DFT results

compound; system; functional; remark; indium-115 quadrupolar coupling C_Q [MHz]
amorphous In-Zn-O with In:Zn = 5:1; "In atom (bonded to 4 O; to 5 O without the defect; 2.70 Å from the defect) at interstitial H (charge -1; as a hydroxyl; nearest metals In at 2.7 Å, In at 2.7 Å, In at 2.9 Å, In at 3.3 Å and In at 3.3 Å)"; HSE06 on r2SCAN geometries; "such values missed their lab check, which had only other elements; a learned potential made the glass; metals trap two of the electrons, and in HSE06 such forms are almost never as stable as charge +1; includes a lasting rearrangement of the glass"; 237